Computed values

cubic FeMn (Pm-3m), (110) slab, 5.9 Å thick by WC (remark: doubtful: the cells may differ in a second way, such as a distortion that only some of them made, so their differences needn't come from the stated change) => density of states within about 0.2 eV of the Fermi energy 1.768 states/eV per atom
rutile vanadium dioxide, (100) slab, 11.5 Å thick by DFT (PBE) => density of states within about 0.2 eV of the Fermi energy 0.461 states/eV per atom, spin polarisation near the Fermi level 96.42 %, max. atomic spin moment ms 0.949 μB
trigonal HfTi2C3 (P-3m1), (10-10) slab, 10.9 Å thick by r2SCAN meta-GGA => density of states within about 0.2 eV of the Fermi energy 0.445 states/eV per atom
monoclinic VW2Si6 (C2/m) by r²SCAN+SOC => density of states within about 0.2 eV of the Fermi energy 0.298 states/eV per atom
orthorhombic TiNbGe4 (F222), (110) slab, 8.7 Å thick by DFT (PBE) => density of states within about 0.2 eV of the Fermi energy 0.734 states/eV per atom
tetragonal Nb2Mo3 (I4/mmm), (110) slab, 6.7 Å thick by r2SCAN meta-GGA => density of states within about 0.2 eV of the Fermi energy 1.039 states/eV per atom
HfTiSi2 (Pmc21), (010) surface, 5.1 Å film by DFT (PBE) => density of states within about 0.2 eV of the Fermi energy 1.115 states/eV per atom
CaPd2Ge2 (I4/mmm), (100) surface, 6.5 Å film by optB88-vdW => density of states within about 0.2 eV of the Fermi energy 0.578 states/eV per atom
monoclinic TiIrO4 (P21/c), (010) slab, 4.6 Å thick by PW91 => density of states within about 0.2 eV of the Fermi energy 0.810 states/eV per atom
tungsten dioxide, thin (100)-oriented layer, thickness: approx. 10 Å by DFT (PBE) => density of states within about 0.2 eV of the Fermi energy 0.335 states/eV per atom
NbSi2C3 (P3m1), (11-20) surface, 4.7 Å film by DFT-LDA => density of states within about 0.2 eV of the Fermi energy 0.239 states/eV per atom
orthorhombic CoWP (Pnma), (100) slab, 11.6 Å thick by rev-vdW-DF2 => density of states within about 0.2 eV of the Fermi energy 0.785 states/eV per atom
hexagonal CoCu (P-6m2), (11-20) slab, 5.0 Å thick by DFT (PBEsol) => density of states within about 0.2 eV of the Fermi energy 1.169 states/eV per atom, spin polarisation near the Fermi level -66.10 %, max. atomic spin moment ms 1.914 μB
Co3Ni2 (C2/m), (001) surface, 11.6 Å film by DFT (PBEsol) => density of states within about 0.2 eV of the Fermi energy 1.175 states/eV per atom, spin polarisation near the Fermi level -71.49 %, max. atomic spin moment ms 1.851 μB
Fe2CoNi (Pmmm), (110) surface, 8.1 Å film by DFT (PBEsol) => density of states within about 0.2 eV of the Fermi energy 1.090 states/eV per atom, spin polarisation near the Fermi level -59.68 %, max. atomic spin moment ms 2.722 μB
tetragonal ordered Hf0.5Ti0.5N (P4/mmm) by rev-vdW-DF2 => density of states within about 0.2 eV of the Fermi energy 0.416 states/eV per atom, mean Fermi speed 7.230 10⁵ m/s
orthorhombic PtPdGeSi (Pmn21), (100) slab, 7.1 Å thick by r2SCAN meta-GGA => density of states within about 0.2 eV of the Fermi energy 0.372 states/eV per atom
α-zirconium, (11-20) slab, 9.7 Å thick by r2SCAN meta-GGA => density of states within about 0.2 eV of the Fermi energy 0.810 states/eV per atom
NaCl-type scandium monosulfide, (001) slab, 15.4 Å thick by DFT (PBE) => density of states within about 0.2 eV of the Fermi energy 0.461 states/eV per atom
orthorhombic ordered TaAs0.5P0.5 (Imm2), (010) slab, 5.1 Å thick by DFT (PBE) => density of states within about 0.2 eV of the Fermi energy 0.930 states/eV per atom
rhombohedral Bi3Se4 (R-3m), 2D form, 2 monolayers by DFT-LDA => density of states within about 0.2 eV of the Fermi energy 0.368 states/eV per atom
fcc gold, (001) slab, 4.1 Å thick by revPBE => density of states within about 0.2 eV of the Fermi energy 0.368 states/eV per atom
tetragonal RuNiGe2 (P4/mmm), (110) slab, 6.4 Å thick by DFT (PBEsol) => density of states within about 0.2 eV of the Fermi energy 0.628 states/eV per atom
beta-LiPb (Pm-3m), (110) surface, 14.9 Å film by DFT (PBEsol) => density of states within about 0.2 eV of the Fermi energy 0.426 states/eV per atom
Bi2Pd (I4/mmm), (100) surface, 5.0 Å film by DFT (PBEsol) => density of states within about 0.2 eV of the Fermi energy 0.576 states/eV per atom
metallic rhodium, thin (110)-oriented layer, thickness: approx. 8 Å by DFT (PBEsol) => density of states within about 0.2 eV of the Fermi energy 1.637 states/eV per atom
LiNiOS (R3m), (11-20) surface, 4.6 Å film by DFT (PBE) => density of states within about 0.2 eV of the Fermi energy 0.689 states/eV per atom
MoPt2-type VPt2 (Immm), (010) slab, 9.6 Å thick by DFT (PBEsol) => density of states within about 0.2 eV of the Fermi energy 1.203 states/eV per atom
monoclinic Ag2CuAl2 (C2/m), (001) slab, 13.9 Å thick by DFT (PBE) (remark: doubtful) => density of states within about 0.2 eV of the Fermi energy 0.301 states/eV per atom
AlB2-type YB2 (P6/mmm), (11-20) surface, 8.2 Å film by r2SCAN meta-GGA => density of states within about 0.2 eV of the Fermi energy 0.345 states/eV per atom
CsCl-type BeNi, (110) slab, 5.5 Å thick by DFT (PBEsol) => density of states within about 0.2 eV of the Fermi energy 0.425 states/eV per atom
orthorhombic TiNbGe2 (Cmmm) by DFT (PBEsol) => density of states within about 0.2 eV of the Fermi energy 0.533 states/eV per atom